With HSE12s, we obtain for the (001) surface of tetragonal Mo3 Ta2 (P4/mmm) (8.0 Å film) a calculated bandgap of 0.00 eV.
With HSE06 hybrid DFT, we obtain for a neutral missing W atom (4-fold site) in monoclinic Ag1 O8 W2 Y1 (C2/m) (24-atom cell) a mean outward relaxation of the nearest neighbours around the defect of 0.365 Å and a maximum host-atom displacement Δr$_{max}$ of 0.584 Å.
Calculations on the (100) surface of monoclinic Cu2 O8 Ru3 (C2/m) (4.7 Å film) with r²SCAN+rVV10 (remark: doubtful: the cells may be in different spin or electronic states, so their differences needn't come from the stated change) yield a magnetic moment of 0.04 μB per atom.
Calculations on a sheet of GaSF (P3m1) (2 layers) with HSE06+D3(BJ) (remark: doubtful) yield an IP of 4.20 eV.
Calculations on orthorhombic Bi2 Ca3 H1 Na1 (Immm) with PET-OMat-S (machine-learned potential) yield an enthalpy of formation of -0.73 eV per atom.
Calculations on a Mo dopant on a Mg site in cubic Mg$_2$Ge (1 in 32) with DD-r²SCANH yield a net spin magnetization integrated over the cell of 4 μB.
With PBE0, we obtain for a Sc dopant on a Mg site in monoclinic MgWO$_4$ (1 in 4) a calculated largest gap near E$_F$ of 3.942 eV, a calculated occupied-unoccupied gap of 1.380 eV, a net spin magnetization integrated over the cell of 1 μB and a largest local spin magnetic moment μ$_{spin}$ of 0.583 μB. Measurements on undoped MgWO4 (wolframite, P2/c) find a band gap of 4.06 eV (direct, optical absorption).
Calculations on the (110) surface of tetragonal Au5 Ti3 (P4/mmm) (12.0 Å film) with DFT (PBEsol) yield a work function Φ of 4.64 eV.
With optB88-vdW, we obtain for a Ta dopant on a Hf site in tetragonal Hf2 Ni1 Zr1 (P4/mmm) (1 in 16) a near-Fermi-level density of states (DOS, window half-width ≈ 0.4 eV) of 0.939 states/eV per atom.
With MACE-MPA-0 (machine-learned potential), we obtain for monoclinic Hg1 K2 Se1 Te1 (P2$_1$/m) an enthalpy of formation of -0.82 eV per atom.
With DFT (PBEsol), we obtain for the (10$\bar{1}$0) surface of hexagonal Au2 Ga1 Mg1 (P6$_3$/mmc) (3.8 Å film) a γ$_{surf}$ of 1.31 J m-2.
With DFT (PBEsol), we obtain for a Co dopant on a Cu site (6-fold site) in rhombohedral Cu4 Ga1 P10 (R3m) (1 in 8) a near-Fermi-level density of states (DOS, window half-width ≈ 0.4 eV) of 0.350 states/eV per atom, an electron spin polarization in an energy window around E$_F$ of -2.56 %, a net spin magnetization integrated over the cell of 1.133 μB and a largest local spin magnetic moment μ$_{spin}$ of 0.747 μB.
With DFT (PBEsol), we obtain for tetragonal Al1 Ti5 Zn4 (P4/mmm) a magnetic moment of 0.00 μB per atom.
Calculations on the (001) surface of monoclinic Ba1 Cu1 Sc1 Te3 (P2$_1$/m) (9.2 Å film) with AM05 (remark: doubtful: it includes the strain energy of another functional's geometry) yield a γ$_{surf}$ of 0.33 J m-2.
Calculations on orthorhombic Ba2 F5 (Ibam) with DFT-LDA (remark: doubtful: it includes the strain energy of another functional's geometry) yield an enthalpy of formation of -3.48 eV per atom.
Calculations on a P dopant on a S site in kesterite Cu$_2$ZnSnS$_4$ (1 in 16) with r2SCAN meta-GGA yield a substitution energy E$_{sub}$ of 1.28 eV.